Calculated properties

With PBEsol on rescaled r²SCAN geometries, we obtain for a freestanding NW (wire axis ∥ [111], D = 1.92 nm) of NiAl (nickel monoaluminide) (Pm3̄m) (122 atoms per unit cell, composition Al₆₁Ni₆₁) a density of states at the Fermi level of 0.533 states/(eV atom).
Calculations on a freestanding (100) thin film (t = 1.91 nm) of OsSi (osmium monosilicide) (Pm3̄m) (13 atomic planes, top and bottom surfaces terminated by silicon) with DFT (r2SCAN) (remark: magnetic here, unlike the bulk, perhaps spuriously; functionals differ widely on its moments; another spin state competes) yield a density of states at the Fermi level of 0.297 states/(eV atom).
With LDA on PBEsol geometries, we obtain for fluorine atoms randomly occupying aluminum lattice sites in Al (aluminium) (Fm3̄m) (2.9 for every 100 atomic sites of the perfect crystal) (remark: many defects may have changed form on relaxing) a density of states at the Fermi level of 0.40 states/(eV atom).
Calculations on a free-standing 1.17 nm thick (001) film of TaAs (I41md) (8 atomic layers, unlike faces with the top one Ta-terminated, with 8.4 O atoms/nm² adsorbed in an ordered layer on the top face) with PBEsol on rescaled r²SCAN geometries yield a density of states at the Fermi level (per atom of the conductor) of 0.278 states/(eV atom).
Calculations on randomly placed Zr atoms on W sites in W (Im-3m) (3.0 per 100 lattice sites) with DFT (PBEsol) yield a density of states at the Fermi level of 0.42 states/(eV atom).
Calculations on a freestanding NW (wire axis ∥ [111], D = 0.65 nm) of TaN (tantalum(III) nitride) (Fm3̄m) (24 atoms per unit cell, composition Ta₁₂N₁₂) with DFT (r2SCAN) (remark: partly reconstructed from the ideal cut; magnetic here, unlike the bulk, perhaps spuriously; functionals differ widely on its moments; another spin state competes) yield a density of states at the Fermi level (broadened, with the Fermi level inside its gap) of 0.0051 states/(eV atom).
With LDA on PBEsol geometries, we obtain for zirconium atoms randomly occupying rhodium lattice sites in Rh (elemental rhodium) (Fm3̄m) (5.8 for every 100 atomic sites of the perfect crystal) a density of states at the Fermi level of 1.2 states/(eV atom).
With PBEsol + non-self-consistent spin-orbit coupling on rescaled r²SCAN geometries, we obtain for a freestanding (110) thin film (t = 0.42 nm) of OsAl (Pm3̄m) (2-layer slab) a density of states at the Fermi level of 1.05 states/(eV atom).
Calculations on a free-standing 0.56 nm diameter [110] nanowire of Al3Zr (I4/mmm) (D023 structure, 8 atoms per repeat, as Al6Zr2) with DFT (r2SCAN) (remark: partly reconstructed from the ideal cut; magnetic here, unlike the bulk, perhaps spuriously) yield a density of states at the Fermi level of 0.385 states/(eV atom).
Calculations on a free-standing 0.61 nm thick (11-20) film of Cu2Al3 (P-3m1) (3 atomic layers) with DFT (r2SCAN) yield a density of states at the Fermi level of 0.268 states/(eV atom).
With LDA on PBEsol geometries, we obtain for amorphous-phase Co₂₀Si₈₀ (melt-quenched, aligned starting moments) (remark: not fully relaxed; a learned potential made the glass) a density of states at the Fermi level of 0.34 states/(eV atom).
With DFT (PBEsol), we obtain for tungsten atoms randomly occupying ruthenium lattice sites in Ru (elemental ruthenium) (P6₃/mmc) (6.2 for every 100 atomic sites of the perfect crystal) a density of states at the Fermi level of 0.78 states/(eV atom).